{"formula": "a-InZnO (In:Zn = 1:5)", "case": "O atom (bonded to 4 Zn; 2.66 Å from the defect) at interstitial H (charge -1; as H on metal; nearest metals Zn at 1.7 Å, Zn at 1.7 Å, In at 2.7 Å, In at 3.0 Å and Zn at 3.0 Å)", "xc": "DFT-r2SCAN", "remark": "not checked against measurements; a learned potential made the glass; usually not the lowest form at this charge; without the cell's charged background, about 0.2 eV higher per unit of positive charge; with the core hole its sign may differ", "O 1s binding energy shift in the initial-state approximation, relative to the O mean in the pristine film [eV]": -0.05, "initial-state O 1s core-level binding energy shift relative to the same atom in the defect-free structure [eV]": 0.06}
{"formula": "amorphous In-Ga-Zn-O (In:Ga:Zn = 1:2:1)", "case": "O atom (bonded to 1 In, 1 Ga and 1 Zn; 3.82 Å from the defect) at interstitial H (charge +1; as a hydroxyl; nearest metals Zn at 2.4 Å, Zn at 2.5 Å, Zn at 2.7 Å, Ga at 3.1 Å and Ga at 3.1 Å)", "xc": "DFT-r2SCAN", "remark": "not checked against measurements; a learned potential made the glass; without the cell's charged background, about 0.2 eV higher per unit of positive charge; with the core hole its sign may differ", "O 1s binding energy shift in the initial-state approximation, relative to the O mean in the pristine film [eV]": -0.51, "initial-state O 1s core-level binding energy shift relative to the same atom in the defect-free structure [eV]": 0.04}